Calculated properties

Compound  Symmetry  Case  Functional  Remark  Calculated VBM–CBM gap [eV]
H<sub>2</sub>LaO<sub>4</sub>Yb  Pm  -2.4% (100) biaxial strain, out-of-plane dimension fixed  HSE  4f levels left out  5.53
Ru3Ni3Ge2Si2  Cm  +1% biaxial strain in the (010) plane  HSE  -  0.00
B<sub>4</sub>CoFeNi<sub>2</sub>  Pm  -  SCAN  -  0.00
KOP<sub>2</sub>RbSc<sub>2</sub>  I4mm  cell parameters taken from RbKSc<sub>2</sub>As<sub>2</sub>O  HSE  -  0.67
Ag<sub>2</sub>CuIn<sub>2</sub>  C2/m  -1.5% (010) biaxial strain  GGA-PBEsol  -  0.00
hexagonal Lu$_{2}$AsTe  P6$_{3}$/mmc  -  optB86b-vdW  -  0.00
C<sub>22</sub>H<sub>18</sub>O<sub>2</sub>  P-1  -  DD-r2SCANH  -  4.52
C<sub>8</sub>H<sub>6</sub>N<sub>2</sub>O<sub>2</sub>S<sub>4</sub>  P-1  -  HSE06+D3(BJ)  -  1.84
NbS<sub>8</sub>Sn<sub>2</sub>Ti  P3m1  -  optB88-vdW  -  0.00
HgLi<sub>2</sub>S<sub>2</sub>Se<sub>2</sub>Sn  Fmm2  -  GGA-PBEsol  -  0.92
ordered NaSbSe<sub>0.5</sub>S<sub>1.5</sub>  C2/m  -  HSE  -  1.47
C<sub>3</sub>H<sub>9</sub>IPb  P2<sub>1</sub>/m  -  HSE06+D3(BJ)  -  3.90